PBEsol run on AlSc (Fd3̄m) (remark: doubtful) finished: DOS within ~0.2 eV of E_F = 1.246 states/eV per atom